First-principles data

YScIn$_2$N$_4$ in P4mm, no. 99, -2% [001] uniaxial strain
functional: PBEsol on HSE06 bands+SOC
electron mobility at 300 K (along the stress): 0.001 cm²/(V s)
hole mobility at 300 K (mean over directions): 60.77 cm²/(V s)
hole mobility at 300 K (across the stress, on average): 42.06 cm²/(V s)

AlB$_3$N$_4$ in Cm, no. 8
functional: PBEsol on HSE06 bands+SOC
electron mobility at 300 K (along the stress): 64.58 cm²/(V s)

HfSiC$_2$ in P3m1, no. 156, +0.5% [0001] uniaxial strain
functional: PBEsol on HSE06 bands+SOC
electron mobility at 300 K (along the stress): 137.5 cm²/(V s)
hole mobility at 300 K (mean over directions): 44.73 cm²/(V s)
hole mobility at 300 K (along the stress): 27.43 cm²/(V s)
hole mobility at 300 K (across the stress, on average): 53.38 cm²/(V s)

ordered Sc$_{0.75}$In$_{0.25}$N in P4/mmm, no. 123, +1% [001] uniaxial strain
functional: PBEsol on HSE06 bands+SOC
remark: doubtful
electron mobility at 300 K (along the stress): 0.101 cm²/(V s)
hole mobility at 300 K (mean over directions): 168.2 cm²/(V s)
hole mobility at 300 K (along the stress): 19.86 cm²/(V s)
hole mobility at 300 K (across the stress, on average): 242.3 cm²/(V s)